Formula & Space group & Theory & Result \\
\hline
LaScPt2Zn & I-4m2 & DFT-r2SCAN & states at Fermi level with spin-orbit coupling 0.67 per eV per atom; cohesive energy with spin-orbit coupling 4.98 eV/atom \\
Ni2RhSb & C2/m & DFT-r2SCAN & states at Fermi level with spin-orbit coupling 0.77 per eV per atom \\
HfMn2Ga5 & I4/mmm & DFT-r2SCAN & states at Fermi level with spin-orbit coupling 0.32 per eV per atom \\
LaPt4Au & F-43m & DFT-r2SCAN & states at Fermi level with spin-orbit coupling 0.60 per eV per atom \\
Ni7Pt5 & C222 & DFT-r2SCAN & states at Fermi level with spin-orbit coupling 0.76 per eV per atom; cohesive energy with spin-orbit coupling 4.88 eV/atom \\
YSnSe & I4/mmm & r²SCAN+rVV10 & states at Fermi level with spin-orbit coupling 0.38 per eV per atom \\
Li6Bi2O7 & P21/c & DFT-r2SCAN & states at Fermi level with spin-orbit coupling 0.02 per eV per atom \\
HfIr2Zn & Fm-3m & DFT-r2SCAN & states at Fermi level with spin-orbit coupling 0.08 per eV per atom; cohesive energy with spin-orbit coupling 5.86 eV/atom \\
HfTiFe2 & Fm-3m & DFT-r2SCAN & states at Fermi level with spin-orbit coupling 0.16 per eV per atom; cohesive energy with spin-orbit coupling 5.12 eV/atom \\
α-PdSn2 & - & DFT-r2SCAN & states at Fermi level with spin-orbit coupling 0.35 per eV per atom \\
HfZr2Ag & P4/mmm & DFT-r2SCAN & states at Fermi level with spin-orbit coupling 0.68 per eV per atom \\
Pd15PtBi4 & P4/mmm & DFT-r2SCAN & states at Fermi level with spin-orbit coupling 0.47 per eV per atom \\
HfZrTiNi3PdAs4 & Pm & DFT-r2SCAN & states at Fermi level with spin-orbit coupling 0.15 per eV per atom \\
La2Ge2Bi & Cmmm & r²SCAN+rVV10 & states at Fermi level with spin-orbit coupling 0.38 per eV per atom \\
Li2Cu2HfTe4 & C2/m & r²SCAN+rVV10 & states at Fermi level with spin-orbit coupling 0.11 per eV per atom \\
LaY2Pt & Pnma & DFT-r2SCAN & states at Fermi level with spin-orbit coupling 0.86 per eV per atom; cohesive energy with spin-orbit coupling 5.01 eV/atom \\
Ba2Sc2Sn2O & I4/mmm & DFT-r2SCAN & states at Fermi level with spin-orbit coupling 0.00 per eV per atom \\
BaIr2Cu & R3m & DFT-r2SCAN & states at Fermi level with spin-orbit coupling 0.45 per eV per atom \\
ScPtAl5 & P4/mmm & DFT-r2SCAN & states at Fermi level with spin-orbit coupling 0.30 per eV per atom; cohesive energy with spin-orbit coupling 4.54 eV/atom \\
CaPd4InSn2 & R-3m & DFT-r2SCAN & states at Fermi level with spin-orbit coupling 0.33 per eV per atom \\
Cr3CoIr12 & P4/mmm & DFT-r2SCAN & states at Fermi level with spin-orbit coupling 0.86 per eV per atom; cohesive energy with spin-orbit coupling 5.91 eV/atom \\
Ta5MnFe4 & P4/mmm & DFT-r2SCAN & states at Fermi level with spin-orbit coupling 0.58 per eV per atom; cohesive energy with spin-orbit coupling 6.00 eV/atom \\
Sr2InSn2 & P4/mnc & DFT-r2SCAN & states at Fermi level with spin-orbit coupling 0.25 per eV per atom \\
RhPd14Pt & Amm2 & DFT-r2SCAN & states at Fermi level with spin-orbit coupling 1.28 per eV per atom \\